{"formula": "Nb₂W₃Si₃C₈", "sg": "P3m1", "case": "Ga incorporated on the Si sublattice (site 1 of 3), 8.33% Ga substitution", "xc": "r2SCAN+D3(BJ)", "near-Fermi-level density of states (DOS, window half-width ≈ 0.4 eV) [states/eV per atom]": 0.413}
{"formula": "ordered HfSe₁.₅Te₀.₅", "sg": "P3m1", "case": "neutral Hf vacancy (site 3 of 4), 36-site supercell", "xc": "DFT-r2SCAN", "near-Fermi-level density of states (DOS, window half-width ≈ 0.4 eV) [states/eV per atom]": 0.099}
{"formula": "FeN2", "sg": "Pnnm", "xc": "r2SCAN+SOC", "near-Fermi-level density of states (DOS, window half-width ≈ 0.4 eV) [states/eV per atom]": 0.729, "maximum site-projected spin moment [μB]": 0.000}
{"formula": "Nb3Te", "sg": "Pm-3n", "case": "Mg substituting for Nb, 1 in 24", "xc": "optB88-vdW", "near-Fermi-level density of states (DOS, window half-width ≈ 0.4 eV) [states/eV per atom]": 0.590}
{"formula": "TaRuRh2", "sg": "Cmcm", "xc": "r2SCAN+SOC", "near-Fermi-level density of states (DOS, window half-width ≈ 0.4 eV) [states/eV per atom]": 0.767}
{"formula": "CaMnRuGe₂", "sg": "I4̄m2", "case": "Cd incorporated on the Ca sublattice, 1-in-5 replacement", "xc": "DFT-r2SCAN", "near-Fermi-level density of states (DOS, window half-width ≈ 0.4 eV) [states/eV per atom]": 0.443, "spin polarization near E_F [%]": -13.60, "net magnetic moment of the simulation cell (spin only) [μB]": 15.3, "maximum site-projected spin moment [μB]": 3.483}
{"formula": "SrRhZnIn", "sg": "R3m", "case": "Au incorporated on the Rh sublattice, 1-in-8 replacement", "xc": "DFT (LDA)", "near-Fermi-level density of states (DOS, window half-width ≈ 0.4 eV) [states/eV per atom]": 0.558}
{"formula": "Zr₈C₄O₃", "sg": "C2/m", "case": "Ge incorporated on the C sublattice (site 3 of 3), 1-in-8 replacement", "xc": "SG4", "near-Fermi-level density of states (DOS, window half-width ≈ 0.4 eV) [states/eV per atom]": 0.362}
{"formula": "Ti₉Zn₃C₂N", "sg": "P3̄m1", "xc": "DFT (LDA)", "near-Fermi-level density of states (DOS, window half-width ≈ 0.4 eV) [states/eV per atom]": 0.654}
{"formula": "HfZr₃Se₆Te₂", "sg": "P3m1", "case": "Br incorporated on the Se sublattice (site 2 of 6), 1-in-18 replacement", "xc": "HSE06+D3(BJ)", "near-Fermi-level density of states (DOS, window half-width ≈ 0.4 eV) [states/eV per atom]": 0.208}
{"formula": "MnPdCoNi₅", "sg": "Amm2", "xc": "DFT-PBEsol", "near-Fermi-level density of states (DOS, window half-width ≈ 0.4 eV) [states/eV per atom]": 1.249, "spin polarization near E_F [%]": -38.37, "maximum site-projected spin moment [μB]": 3.086, "alloy formation enthalpy from the P6̄m2 parent compounds MnPdNi₆ and MnPdCo₆ [meV atom⁻¹]": -5.192}
{"formula": "Zr₆CO₂", "sg": "P3̄1m", "xc": "DFT-PBEsol", "near-Fermi-level density of states (DOS, window half-width ≈ 0.4 eV) [states/eV per atom]": 0.852, "modulus of rigidity (Hill average) [GPa]": 69.62, "isotropic Young's modulus in the Voigt–Reuss–Hill (VRH) scheme [GPa]": 183.8, "C11 [GPa]": 279.2, "C12 [GPa]": 120.6, "C13 [GPa]": 111.8}